Computed values

GLLB-SC run on AlBN2 [P-4m2], -1.5% biaxial strain in the (110) plane (remark: doubtful) finished: mh* (harmonic average over directions) = 0.918 m₀
r2SCAN meta-GGA run on Cu2HgSiS2Te2 [#42] (remark: doubtful: the gap is so narrow that the bands may be inverted) finished: mh* (harmonic average over directions) = 0.530 m₀
r2SCAN meta-GGA run on GaAl4Sb5 [I-4m2] finished: mh* (harmonic average over directions) = 0.173 m₀, GH = 32.97 GPa, VRH Young's modulus = 82.58 GPa, elastic modulus C11 = 105.4 GPa, elastic modulus C12 = 21.26 GPa
r2SCAN meta-GGA run on PZO (PbZrO3) [#148], +0.5% uniaxial strain along [0001] finished: mh* (harmonic average over directions) = 0.818 m₀, strain energy = -0.057 meV atom⁻¹, stress along the uniaxial loading direction (positive for tension) = 0.046 GPa
r2SCAN meta-GGA run on BaBiSbO6 [#149] (remark: doubtful: two programs disagree under PBEsol) finished: mh* (harmonic average over directions) = 5.080 m₀
DFT (PBEsol) run on Cd5Be2STe6 [#8] finished: mh* (harmonic average over directions) = 0.228 m₀
DFT (PBEsol) run on InAl6BN8 [#156] finished: mh* (harmonic average over directions) = 0.764 m₀
r²SCAN+D3(BJ) run on K2TlPO4 [#44], +1.5% biaxial strain in the (001) plane (remark: doubtful) finished: mh* (harmonic average over directions) = 1.556 m₀
DFT-LDA run on HgZn4S3Se2 [#44] finished: mh* (harmonic average over directions) = 0.245 m₀
DFT (PBEsol) run on M'-lutetium tantalate, -2% biaxial strain in the (100) plane finished: mh* (harmonic average over directions) = 1.779 m₀, strain energy = 9.027 meV atom⁻¹, average in-plane normal stress (+ tensile, − compressive) = -5.928 GPa
HSE06 hybrid DFT run on RbClF [#139] (remark: doubtful) finished: mh* (harmonic average over directions) = 3.843 m₀
GLLB-SC run on wurtzite aluminum phosphide [#186] finished: mh* (harmonic average over directions) = 0.513 m₀
rSCAN run on xenon (Xe) [#229] (remark: doubtful) finished: mh* (harmonic average over directions) = 2.069 m₀
MVS run on Pb2Hg2SSe3 [P3m1] finished: mh* (harmonic average over directions) = 0.574 m₀
DFT (PBEsol) run on BeZnTe2 [I-42d] finished: mh* (harmonic average over directions) = 0.255 m₀
DFT (PBEsol) run on TlLaIn2Cl6 [#146] (remark: doubtful) finished: mh* (harmonic average over directions) = 2.233 m₀, vL (polycrystal) = 2.155 km s⁻¹
GLLB-SC run on Ba2AlGaSn2H2 [P3m1], +2.25% uniaxial strain along [0001] finished: mh* (harmonic average over directions) = 0.101 m₀
v2-sregTM run on Cd3AsCl2Br [#6] finished: mh* (harmonic average over directions) = 0.282 m₀
TASK run on KTlCdZrS4 [#23] (remark: doubtful) finished: mh* (harmonic average over directions) = 1.014 m₀
r²SCAN+rVV10 run on Ge2ZrF8 [#12] (remark: doubtful) finished: mh* (harmonic average over directions) = 1.582 m₀
r2SCAN meta-GGA run on RbLiWO4 [#159] (remark: doubtful) finished: mh* (harmonic average over directions) = 3.545 m₀
DFT (PBEsol) run on Li5PSe [#123] finished: mh* (harmonic average over directions) = 0.449 m₀, GH = 35.23 GPa, VRH Young's modulus = 81.91 GPa, elastic modulus C11 = 101.0 GPa, elastic modulus C12 = -3.55 GPa
HLE17 run on Sn3SiS4Se4 [#10], +0.75% biaxial strain in the (100) plane (remark: doubtful) finished: mh* (harmonic average over directions) = 0.668 m₀
mTASK run on O1-NiO2 [P-3m1], +1.5% uniaxial strain along [0001] finished: mh* (harmonic average over directions) = 3.095 m₀
r2SCAN meta-GGA run on W3MoO12 [#107], at 6 GPa (remark: doubtful) finished: mh* (harmonic average over directions) = 1.592 m₀
DFT (PBEsol) run on MgZn7O8 [Cm], +1.6% biaxial strain in the (100) plane finished: mh* (harmonic average over directions) = 0.521 m₀, strain energy = 3.077 meV atom⁻¹, average in-plane normal stress (+ tensile, − compressive) = 2.724 GPa
DFT (PBEsol) run on indium monosulfide (InS) [#58], +1.5% uniaxial strain along [100] (remark: doubtful: it relaxed to a cell whose proportions differ from the given one's by over 8%) finished: mh* (harmonic average over directions) = 0.338 m₀, strain energy = 0.120 meV atom⁻¹, stress along the uniaxial loading direction (positive for tension) = 0.209 GPa
rev-vdW-DF2 run on WOBr2I2 [P-1], P-1 order with 71% unlike pairs (remark: doubtful: the gap is so narrow that the bands may be inverted) finished: mh* (harmonic average over directions) = 0.339 m₀
r2SCAN meta-GGA run on BeHg3S4 [#215], +2.4% biaxial strain in the (001) plane, other dimensions held (remark: doubtful) finished: mh* (harmonic average over directions) = 0.922 m₀
r2SCAN meta-GGA run on BaSrAgAs [#216] finished: mh* (harmonic average over directions) = 0.227 m₀, median of the energy distribution of optical transitions = 1.244 eV
DFT (PBEsol) run on cubic double perovskite BYNO, +1% uniaxial strain along [111], other dimensions held (remark: doubtful) finished: mh* (harmonic average over directions) = 1.405 m₀
DFT (PBEsol) run on CsRhSe2 [#166] finished: mh* (harmonic average over directions) = 0.861 m₀